DFT results

RuCp2 adsorbed on hydroxylated α-Al2O3(0001), with 5.1 terminal OH and 5.1 bridging OH per nm², coverage 0.73 × 10¹⁴ cm⁻², molecular state / r2SCAN+rVV10 (remark: a bond of the surface opens) / shortest interfacial Ru-H bond, adsorbate Ru to substrate H: 2.27 Å / largest Ru-C bond length change upon adsorption: 0.030 Å
amorphous InGaZnO_x (In/Ga/Zn molar ratio 5/1/6), Ga atom (bonded to 4 O; 3.39 Å from the defect) at interstitial H (charge +1; as a hydroxyl; nearest metals In at 2.6 Å, In at 2.7 Å, In at 2.7 Å, Zn at 2.9 Å and Ga at 2.9 Å) / HSE06 on r2SCAN geometries (remark: such values missed their lab check; a learned potential made the glass; includes a lasting rearrangement of the glass) / ⁷¹Ga C_Q: 10.9 MHz
monoclinic zirconia, pair made of an O vacancy and a Cl dopant on an O site, charge +2, spin 1/2, on the O site with 3 Zr at a mean 2.09 Å and the O site with 3 Zr at a mean 2.09 Å, about C1 symmetry, nucleus: Zr with 5 O at 2.02 to 2.14 Å and 1 Cl at 2.43 Å, 3.61 Å from the atom with the most spin / r2SCAN on HSE06 geometries (remark: hardly checked against measurements for such a metal; much of the isotropic part may be the PAW potential's error; the isotropic part is numerically unsure by about 3 MHz; the orbital term is left out, and may be large; the isotropic part lacks core polarization; in a test radical the isotropic part was over 25% off the all-electron value) / ⁹¹Zr Fermi contact term A_iso: -5.35 MHz
a single Ti adatom on Cu(110) / r2SCAN+rVV10 (remark: this method missed its lab check on barriers; the adatom is metastable, as it's lower once it enters or rearranges the surface; a lower route may have been missed) / E_a (exchange mechanism, adatom with surface atom): 0.294 eV
intermetallic Al₈Mo₃ [#12], pair made of an Al vacancy and an interstitial N atom, Al vacancy at the 4i site, nearest neighbor Al at 2.68 Å, β = 101° / PBEsol (remark: not checked against measurements) / E_f − E_f,min for N sites, Al-rich limit bounded by zero native defect formation energy: 2.07 eV / E_f − E_f,min for N sites, Mo-rich limit bounded by zero native defect formation energy: 1.12 eV / relative formation energy of N (most stable site = 0) at chemical potentials midway between the two limits: 1.57 eV
single Nb atom adsorbed at the B step edge (triangular microfacet) of Ru(0001) / transition-state theory on r2SCAN+rVV10 with PBEsol's prefactor (remark: this method missed its lab check on barriers; the slab's magnetism may be an artefact) / terrace hopping rate per path at 25 °C: 6700 s⁻¹ / terrace hopping rate per path at 100 °C: 370000 s⁻¹ / terrace hopping rate per path at 250 °C: 3.5e+07 s⁻¹ / terrace hopping rate per path at 400 °C: 4.4e+08 s⁻¹
amorphous SiO2 with 4.1 OH per nm², band of the antisymmetric C-H stretch of CH3 bonded to N (the 2nd highest in wavenumber of 3 such; 2 modes per cell) at the reacting site before the step O-H* + (O)2Hf(NEtMe)2* → (O)3Hf(NEtMe)* + HNEtMe (earlier: Hf(NEtMe)4 binds at O-H and loses NEtMe as HNEtMe, then the grafted group loses NEtMe as HNEtMe to another O-H), 1.5 nm² cell / r2SCAN+rVV10 (remark: not checked against measurements; one small patch, and a learned potential made the glass) / infrared intensity per cell for polarization perpendicular to the surface: 19 km/mol
amorphous InGaZnO4, reaction Ga-O + CH3OH → Ga-OCH3 + H-O of one molecule with one Ga-O bond, at one 1.84 Å bond picked for a low transition state, with the attacked Ga bonded to 4 O, and the leaving O to 3 Ga at angles of 114° and 152° to the bond, in the product / r2SCAN+rVV10 (remark: a learned potential made the glass; other bonds change too; the attacked bond doesn't fully break) / QTAIM charge of the attacked Ga center: 1.93 e / net atomic charge of the leaving O from Bader analysis: -1.30 e / Bader charge on the O atom of the molecule: -1.25 e / QTAIM charge of the transferred H atom: 0.63 e
amorphous InGaO_x (In/Ga = 1/2), O atom (bonded to 3 In and 1 Ga; 3.18 Å from the defect) at an O vacancy with one H 4.3 Å away (charge +1; as H on metal; the missing O was bonded to 1 In and 2 Ga; the metals nearest to the vacant site are Ga at 1.9 Å, In at 2.0 Å, Ga at 2.3 Å, In at 2.9 Å and Ga at 3.5 Å) / r2SCAN (remark: such values missed their lab check; a learned potential made the glass) / oxygen-17 quadrupolar coupling C_Q: 3.18 MHz / electric-field-gradient (EFG) asymmetry η: 0.17
reconstructed β-Si₃N₄(0001) surface, free of adsorbates, one impact of a neutral 25 eV N atom, incident along the normal, aimed at a point 0.1 Å from the highest Si atom, on a line that passes 0.10 Å from Si 0.6 Å below the top and 1.66 Å from N at the top, slab at 0 K, at the moment of the greatest force on the projectile / RPBE on r2SCAN geometries (remark: not checked against measurements; one trajectory, not a mean) / potential energy V (zero for the slab at rest with the projectile far away): 17.50 eV
amorphous In-Ga oxide (In:Ga = 2:1), O atom (bonded to 1 In and 2 Ga; to 2 In and 1 Ga without the defect; 3.95 Å from the defect) at an O vacancy (charge 0; the missing O was bonded to 4 In; nearest metals In at 1.7 Å, In at 1.9 Å, In at 2.3 Å, In at 2.4 Å and Ga at 3.5 Å) / r2SCAN (remark: such values missed their lab check; a learned potential made the glass; it may ionize in a larger cell; the sign means little, as η is near 1) / oxygen-17 quadrupolar coupling C_Q: 4.43 MHz / electric-field-gradient (EFG) asymmetry η: 0.94
wurtzite AlN [P63mc], Sr on Al's site, net spin 2 μB at charge +1 and 1 μB at charge 0 / HSE06 (remark: such values missed their lab check) / luminescence band width at 0 K for capture of an electron by the defect with charge +1: 0.39 eV
a single Au adatom on W(110) under 1.5% of biaxial tension / transition-state theory on r2SCAN+rVV10 (remark: not checked against measurements) / surface-diffusion hop rate per path, lowest-barrier direction, 25 °C: 3.7e+07 s⁻¹ / surface-diffusion hop rate per path, lowest-barrier direction, 100 °C: 2.9e+08 s⁻¹ / surface-diffusion hop rate per path, lowest-barrier direction, 250 °C: 3e+09 s⁻¹ / surface-diffusion hop rate per path, lowest-barrier direction, 400 °C: 1.1e+10 s⁻¹
clean (110) face of GaSb, neutral Sn atom on Ga's site, 1.58 nm² simulation cell / rev-vdW-DF2//r2SCAN+rVV10 (remark: r2SCAN+rVV10 missed its lab check) / energy change on moving the atom from the sixth layer to the top layer: -0.65 eV / segregation energy from the 6th to the 2nd atomic layer, negative if favorable: -0.16 eV / E(layer 3) − E(layer 6): -0.08 eV / segregation energy from the sixth to the fourth atomic layer, negative if favourable: 0.03 eV
a (001) superlattice of rock-salt MgO and ZnO, 3 and 1 cation planes in turn, stress-free / LDA (remark: not checked against measurements) / formation energy from 0.75 MgO (rock salt) + 0.25 ZnO (wurtzite): 46.5 meV per formula unit
otherwise hydrogen-terminated Si(110) surface, band of the Si-H stretch of SiH bonded to three Si (mixed with the Ge-H stretch of GeH3 bonded to Si; 3 modes per cell) at the reacting site after the step Ge2H6(g) → GeH3* + GeH3* (at two bonded surface atoms (bare Si and bare Ge)), slab model with a cell area of 1.3 nm² / PBEsol (remark: not checked against measurements; the product may have lower forms) / infrared intensity per cell for polarization perpendicular to the surface: 7.6 km/mol
a-Zn₂SiO₄, reaction Si-O + NH3 → Si-NH2 + H-O of one molecule with one Si-O bond, one low-TS site: 1.63 Å Si–O bond, target Si with 4 O nearest neighbours, departing O with 1 Si and 2 Zn nearest neighbours at angles of 112° and 141° to the bond, after reaction (product) / r2SCAN+rVV10 (remark: a learned potential made the glass; other bonds change too; the attacked bond doesn't fully break) / Si–O distance (attacked atom to leaving atom): 1.68 Å / Si–N distance (attacked atom to the molecule's N): 1.98 Å / distance between the attacking molecule's nitrogen and the transferring hydrogen: 2.35 Å / distance between the leaving O and the transferred H: 1.00 Å
ditantalum nitride (Ta₂N) [#162], Na diffusion by exchange with a vacancy, substitutional on the Ta site, paired with a Ta vacancy, chemical potentials limited by the elemental phases or spontaneous vacancy formation, competing compounds neglected / RPBE on r2SCAN geometries (remark: the same calculation in r2SCAN missed its lab check; diffusion in real samples may be far faster) / Q with thermal equilibrium vacancies (Ta-rich limit): 5.82 eV / Q with thermal equilibrium vacancies (N-rich limit): 4.64 eV
Au [Fm-3m], free-standing 0.71 nm thick (111) film, 3 atomic layers, with 6.8 H atoms/nm² adsorbed in an ordered layer on the top face, 300 K, current along [10-1] / r2SCAN (remark: not checked against measurements; the adsorbed layer is unstable against desorbing as molecules) / Sharvin conductance per unit width: 6.22 G₀/nm / Sharvin conductance per unit cross section G_Sh/A: 0.675 ×10¹⁵ S/m² / conductance per unit cross section relative to bulk in the ballistic limit: 0.748 / σ/σ_bulk (same constant τ): 0.574 / ballistic conductance normalised by that of the bare film for the same transport direction: 0.698
AlH(CH3)2 adsorbed on Al/Sc-terminated Al3Sc(111) precovered with 3.0 (Cp) per nm², 2.03 nm² cell / rev-vdW-DF2 (remark: this method missed its lab check on clean surfaces; the surface itself rearranges; may include a further rebuilding of the surface) / adsorption energy E_ads (negative = bound): -1.28 eV
amorphous GaZnO_x (Ga/Zn = 1/1), O atom (neighbours Ga at 1.91 Å (which has 4 O), Zn at 1.92 Å (4 O), Zn at 1.98 Å (4 O), Zn at 2.17 Å (4 O); 3.84 Å from the defect) at an O vacancy (charge 0; the missing O was bonded to 2 Ga and 1 Zn; nearest metals Ga at 1.5 Å, Ga at 1.7 Å, Ga at 3.5 Å, Ga at 3.6 Å and Zn at 3.6 Å) / r2SCAN with a full core hole (remark: such values missed their lab check; a learned potential made the glass; includes a lasting rearrangement of the glass) / O K-edge XANES onset shift (same atom, with defect minus without): 0.60 eV / defect-induced shift of the same atom's O K-edge absorption centroid: -0.02 eV
uncoated wurtzite-phase ZnO (101̄0), ordered monolayer of the sulfonic acid C10H5F17O3S (R-SO3H → RSO3* + H*, R = 1H,1H,2H,2H-perfluorodecyl, H* on a surface anion), grafting density 2.98 molecules/nm², 1 per simulation cell / rev-vdW-DF2 (remark: this kind of calculation missed its lab check; such changes were mostly too negative) / work function change upon coating (vacuum level shift, no band bending): 0.70 eV
Al/Ru-terminated RuAl(110) with one Ru atom in the outermost plane replaced by H, H relaxed to one side of the vacancy, including the energy of vacancy formation / rev-vdW-DF2 (remark: this method missed its lab check on pure metals) / replacement energy of Ru by H, with ½ H₂(g) as the H source and solid Ru as the Ru reservoir: -0.24 eV / segregation energy E_seg with respect to the same type of site at a depth of 4.2 Å (negative if this site is favoured): -1.78 eV
As-substituted ZnSe (F-43m, 3.12% As occupancy on the Se site, 6.9×10²⁰ cm⁻³), neutral dopants in a periodic supercell, undoped r2SCAN lattice parameters, without SOC / r2SCAN (remark: the same calculation in HSE06 missed its lab check) / Moss–Burstein shift from rigid-band doping of the pure host to the same hole concentration: 0.272 eV / plasma effective mass of holes (undoped host, rigid bands, same carrier density): 0.695 m₀ / unscreened free-carrier plasma energy from rigid emptying of the undoped host's valence bands to the same hole concentration: 1.17 eV
baddeleyite-type hafnium oxide, pair made of a Sr dopant on a Hf site and a Sn dopant on a Hf site, charge -1, spin 1/2, about C1 symmetry, nucleus: Hf with 7 O at 2.04 to 2.21 Å, 2.17 Å from the atom with the most spin / PBEsol on HSE06 geometries (remark: this charge is never the stable one) / local spin population from Voronoi analysis: -0.005 electrons
amorphous InGaO_x (In/Ga = 1/1), O atom (bonded to 1 In and 2 Ga; 2.68 Å from the defect) at an O vacancy holding one H (charge -1; as H on metal; the missing O was bonded to 3 In and 1 Ga; nearest metals Ga at 1.5 Å, In at 2.4 Å, In at 2.4 Å, In at 2.5 Å and Ga at 3.6 Å) / HSE06 on r2SCAN geometries (remark: such values missed their lab check; a learned potential made the glass; it may ionize in a larger cell; metals trap two of the electrons, and in HSE06 such forms are almost never as stable as charge +1) / oxygen-17 quadrupolar coupling C_Q: 4.95 MHz
hydrogen-terminated 4H-SiC(0001) with one Si-H bond per top-layer Si atom, etch step (*C)3Si• + PF5(g) → (*C)3SiF + PF4(g) (the dangling bond taking F from PF5), lateral cell size: 0.98 nm² / HSE06-D3(BJ)//r2SCAN+rVV10 (remark: this method missed its lab check on barriers; on the hexagonally stacked one of this polytype's two terraces; semilocal DFT tends to lower or remove radicals' barriers) / energy barrier from the adsorbed reactants to the transition state: 0.84 eV / saddle-point energy relative to the separated-reactant asymptote: 0.58 eV / reverse barrier from the adsorbed products: 1.91 eV / overall barrier height (greatest energy of any state above any preceding one, desorption steps included): 0.84 eV
gaseous SbCl3(OMe2)⁺, doublet, cation of: trichloro(dimethyl ether)antimony / ωB97X-D3(BJ) / distance from the Sb centre to the nearest ligand Cl atom: 2.264 Å / longest center-to-ligand Sb–Cl distance: 2.311 Å / distance between the antimony and oxygen atoms: 2.275 Å / smallest ∠(Cl–Sb–Cl): 103 degrees / largest Cl–Sb–Cl bond angle: 104 degrees / smallest ∠(Cl–Sb–O): 92 degrees
gas-phase reaction Sn(CH₃)₄ + HCl → Sn(CH₃)₃Cl + CH₄ / r2SCAN-D4//ωB97X-D3(BJ) (remark: the same calculation in ωB97M-V missed its lab check on activation energies) / enthalpy of the singlet transition state relative to the separated reactants at 298 K: 62.4 kJ mol⁻¹
antipolar Pbca phase of Hf₀.₅Zr₀.₅O₂ with Ga substituted on 12.5% of the cation sites and 3.12% of the O sites vacant for charge compensation, on a (001) polar-phase template at 0% epitaxial strain, in its own energetically favored orientation, one Hf₁₄Zr₁₄Ga₄O₆₂ quasirandom configuration / r2SCAN (remark: not checked against measurements) / shortest lattice parameter of the pseudocubic cell: 5.027 Å / b_pc (a_pc ≤ b_pc ≤ c_pc): 5.037 Å / longest pseudocubic lattice constant: 5.272 Å
CC(O)CHC(C)O* → CCCHC(C)O* + O* step on the (001) face of Al/Cu-terminated η2-CuAl, indexed with b < c < a / harmonic transition-state theory on r2SCAN+rVV10//rev-vdW-DF2 (remark: the same calculation in rev-vdW-DF2 missed its lab check on barriers; the surface itself rearranges) / log₁₀ of the forward rate constant k_f (s⁻¹) at 200 °C: 2.1 / log₁₀ of the forward rate constant k_f (s⁻¹) at 300 °C: 4.1 / log₁₀ of the forward rate constant k_f (s⁻¹) at 400 °C: 5.5 / common logarithm of the rate constant of the back reaction in s⁻¹ per site, at 300 °C and unit coverages: -2.8
amorphous In-Ga-Zn oxide (In:Ga:Zn = 10:1:1), O atom (bonded to 3 In and 1 Zn; 3.67 Å from the defect) at an O vacancy (charge +2; the missing O was bonded to 3 In; nearest metals In at 1.8 Å, In at 2.4 Å, In at 2.5 Å, In at 3.2 Å and In at 3.3 Å) / LAK on r2SCAN geometries (remark: such values missed their lab check; a learned potential made the glass) / oxygen-17 quadrupolar coupling C_Q: 3.36 MHz